Simulation summary

* the gas-phase reaction AuMe3(NCMe) → AuMe3 + MeCN, NCMe: acetonitrile: ωB97M-V//PBE0-D3(BJ) (remark: this method missed its lab check) reaction enthalpy for bond cleavage at 298 K 82.4 kJ mol⁻¹, reaction free energy at 298 K and 1 bar 42 kJ mol⁻¹, reaction free energy at 500 K and 1 bar 13 kJ mol⁻¹, reaction free energy at 700 K and 1 bar -16 kJ mol⁻¹
* layered hexagonal (held flat) AlN with Mg on 8.33% of the cation sites and Ta on 4.17% of the cation sites, stress-free, one quasi-random Al42Mg4Ta2N48 cell: DFT-LDA (remark: not checked against measurements) a-axis length 3.313 Å, cell parameter c 4.133 Å
* Ni3Al (Pm-3m), F trapped at a vacancy of Al, F next to 1 Al and 2 Ni, one Ni atom moved from its own site to a site of Al, including the vacancy's formation, F taken from HF with release of H2, removed Al referred to the pure element: r2SCAN+rVV10 on rescaled r2SCAN geometries (remark: not checked against measurements; run without spin, though r2SCAN would give the crystal moments) solution energy E_sol excluding zero-point energy 4.99 eV, solution energy including r2SCAN zero-point energy 4.92 eV
* second intermediate in the aqueous cleavage of the Ge-Ge bond of GeH(OH)2-GeH3 (a cluster model of germanium) by HF2⁻, 3 further explicit waters, etchant at 1 mol/L, associative path; at this point: with the bond broken and a new group on the center: ωB97M-V/SMD//B3LYP-D4 IAO net charge q(Ge) of the central atom 1.56 e, IAO charge q(Ge) of the leaving atom -0.37 e, Ge–F Wiberg index for the newly created bond 0.62
* (110) facet of CoSi2, Co/Si-terminated, with adsorbed NH2, periodic surface cell of 1.21 square nanometres: optB88-vdW//rev-vdW-DF2 (remark: not checked against measurements) integral formation energy per adsorbate at 13.2 nm⁻², NH3(g)/H2(g) references -0.29 eV
* low-density a-InGaZnO4 (ρ = 5.24 g/cm³), Ga atom (neighbours O at 1.83, 1.84 and 1.86 Å; H at 1.63 Å; nearest metal Zn at 3.10 Å; 1.63 Å from the defect) at an O vacancy holding one H (charge -1; as H on metal; the missing O was bonded to 1 In, 1 Ga and 1 Zn; nearest metals Zn at 1.6 Å, Ga at 2.1 Å, In at 2.7 Å, In at 3.6 Å and In at 3.7 Å): HSE06 ΔSCF on r2SCAN geometries (remark: not checked against measurements; a learned potential made the glass; metals trap two of the electrons, and in HSE06 such forms are almost never as stable as charge +1; includes a lasting rearrangement of the glass; without the cell's charged background, about 0.2 eV higher per unit of positive charge) core-electron binding energy shift ΔCEBE of Ga 2p from the Ga mean in the defect-free film 0.58 eV
* 6.9 N atoms/nm² at the interface between CsCl-type NiAl(110) and CsCl-type NiAl(110), layers listed bottom to top, close-packed directions aligned: DFT (r2SCAN) (remark: an idealized interface; a lower structure may exist) average Bader charge of N atoms in the interlayer -2.26 e, minimum N-Al distance 1.85 Å, minimum N-Ni distance 1.89 Å
* Cu6 cluster adsorbed on the clean (-111) surface of monoclinic ZrO2, adsorbed without reacting with the surface: HSE06+D3(BJ)//r2SCAN+rVV10 (remark: the same calculation in r2SCAN+rVV10 missed its lab check) energy of the heaped or upright form less the flat-lying form 0.39 eV
* the second intermediate in the aqueous cleavage of the Si-N bond of Si(NH2)3-N(SiH3)2 (a cluster model of silicon nitride) by H2SO4, 3 further explicit waters, etchant at 1 mol/L, its parts already together, associative path; at this point: adduct: B3LYP-D4/C-PCM silicon–nitrogen separation along the bond to the leaving group 1.754 Å, length of the new Si-O bond 1.666 Å, angle θ between the newly formed bond and the bond to the leaving group (LG) 115 °
* thallium monosulfide (TlS) (R-3m), r²SCAN geometry: r2SCAN + Boltzmann transport with a constant mean free path (remark: this method missed its lab check; without dispersion, so weakly bound layers or chains may lie too far apart; its Fermi surface is small, so slight doping could change this greatly; it has a gap, or nearly one, in some functional, so may be no metal; so anisotropic that a polycrystal's value can lie far from the mean) effective carrier density derived from the magnitude of the averaged Hall coefficient at 295 K 0.0286 ×10²² cm⁻³, 295 K Hall mobility per nm of MFP 7.09 cm2/V·s
* a-In–Ga–Zn–O with cation ratio In:Ga:Zn = 1:3:6, O atom (bonded to 2 Ga and 1 Zn; to 2 Ga and 2 Zn without the defect; 2.53 Å from the defect) at an O vacancy holding two H (charge 0; as two H on metals; the missing O was bonded to 1 In, 1 Ga and 2 Zn; nearest metals Ga at 1.8 Å, Zn at 1.8 Å, Zn at 2.5 Å, In at 2.9 Å and Zn at 3.5 Å): LAK on r2SCAN geometries (remark: such values missed their lab check; a learned potential made the glass; includes a lasting rearrangement of the glass) ¹⁷O quadrupole coupling C_Q (eQV_zz/h) 4.34 MHz
* a free-standing (111) film of 2 cation layers cut from monoclinic (P21/c) Hf0.5Zr0.5O2, Hf and Zr in alternate planes, with 4 H2O taken up on each face per 49 Å² cell: one-shot HSE06 on r2SCAN+rVV10 orbitals and geometries (remark: not checked against measurements; sensitive to the arrangement of H; the k-mesh can miss a band edge) IE (higher-E_vac face) 7.32 eV, lower of the two faces' vacuum levels minus the valence band edge energy 7.16 eV, electron affinity (EA) at the higher-vacuum-level face 1.38 eV, E_EA on the low-vacuum-level side of the slab 1.22 eV, calculated energy gap (counting any surface states) 5.94 eV
* transition state of the gas-phase ligand exchange Rh(C2H4)2Cp + Al(CH3)3 → Rh(C2H4)2(CH3) + Al(CH3)2Cp, step 2 of the 2-step path with 2S+1 = 1: ωB97X-D3(BJ) aluminum–carbon distance for the bond that the reaction forms 2.18 Å, Mayer bond index of the Al-C bond that the reaction creates 0.54
* gaseous Cu(hfac), name: (hexafluoroacetylacetonato)copper: PBE0-D3(BJ)//ωB97X-D3(BJ) (remark: not checked against measurements) EA_v 0.99 eV, adiabatic electron affinity E_ea 1.56 eV, first VDE of the corresponding monoanion 1.95 eV
* hafnon (hafnium silicate), B dopant on a Si site (B_Si), most stable geometry for each charge state: hybrid DFT (HSE06) (remark: the supercell may bias an open shell's anisotropy; not checked against measurements) biaxial strain coefficient of the formation energy, (001) plane, tensile strain positive, charge state q = 0 45 meV/%, dE_f/dε for uniaxial stress ∥ [100] (ε > 0 in tension, q = 0, min. over orientations) -12 meV/%, dE_f/dε for uniaxial stress ∥ [100] (ε > 0 in tension, q = 0, max. over orientations) 55 meV/%
* Ru(10-11) with adsorbed CH2C(O)CHC(CH2)O: rev-vdW-DF2 shortest C-Ru distance (adsorbate C, surface Ru) 2.15 Å, shortest O-Ru distance (adsorbate O, surface Ru) 2.02 Å, d_max(C-C) within the adsorbate 1.46 Å, r_max(C–O), adsorbate-internal bonds 1.37 Å
* near-interfacial H_i defect in an a-HfO2/a-Al2O3 stack, amorphous Al2O3 layer, 1.4 Å away from interface 2, bonded to 1 oxygen when the charge is +1 and to 2 hafnium when it is -1: hybrid DFT (HSE06) (remark: one site in one model; shallow levels aren't counted; its depth differs with its charge) q(E_F = E_VBM), a-HfO2 1 e, charge state of lowest formation energy at the conduction band minimum of amorphous HfO2 -1 e
* monoclinic HfO2 (P21/c), N on O's site next to Sr on Hf's site, charge +2, at a 3-fold site of O, C1 symmetry, local vibrational mode: the 2nd highest of 2: DFT (r2SCAN) (remark: its lab check passed, but had no case like this) harmonic ¹⁴N → ¹⁵N isotope shift for the defect N atom -16.6 cm^-1
* rhombohedral BaTiO3 (R3m), interstitial Cu: hybrid DFT (HSE06) (remark: a lower state may be missing; this method missed its lab check on levels) free-to-bound emission linewidth at 300 K (hole capture in charge state +1) 0.76 eV
* the gas-phase dissociative ionization e⁻ + ZrCpMe → ZrMe + Cp⁺ + 2 e⁻: B2GP-PLYP-D3(BJ)//ωB97X-D3(BJ) (remark: not checked against measurements; a ground state's spin is unsure; spin-contaminated) thermodynamic threshold energy at 0 K 12.93 eV
* amorphous InGaZn4O7 with an amorphous Al2O3 overlayer, Al atom (bonded to 3 O at 1.72 to 1.77 Å and 1 F at 1.84 Å; bonded to the added F; 0.4 Å into the amorphous InGaZn4O7 from the interface) at an O vacancy with added 2 F (charge 0; 0.9 Å into the amorphous Al2O3 from the interface) in a stack: PBEsol ΔSCF on HSE06 geometries (remark: atoms' shifts narrowly missed their lab check; one small model of the interface; the frozen core made Al's shifts 12% off in test molecules) Al 2p binding energy shift with respect to the same atom without the defect 0.73 eV, initial-state Al 2p binding energy shift relative to the same atom in the defect-free structure 0.66 eV, core-hole screening contribution to the Al 2p shift with respect to the same atom in the absence of the defect 0.07 eV
* H atom loss from gaseous VH2 to form VH: CCSD(T)//ωB97X-D3(BJ) (remark: not checked against measurements) energy required to break the bond at T = 0 K 2.54 eV
* short-circuited Mo(110)/Hf0.5Zr0.5O2(001)/Mo(110) capacitor with a polar Pca2_1 film, 8-cation-layer ordered-alloy film, bcc-Mo electrodes strained to the film lattice, monodomain, sharp interfaces, P relative to cubic fluorite, topmost cation layer fully substituted with Y, 1/2 O vacancies at the top interface per cation in that layer, P pointing toward the top electrode: PBEsol on r2SCAN+rVV10 geometries (remark: not checked against measurements) Φ_n(top interface) − Φ_n(stoichiometric top interface) -0.46 eV
* wurtzite BeO containing 33.3 at.% zinc relative to total cations, relaxed lattice parameters and positions (zero stress), one Be32Zn16O48 SQS, no configurational averaging: r2SCAN+rVV10 (remark: not checked against measurements) a-axis length 2.867 Å, cell parameter c 4.649 Å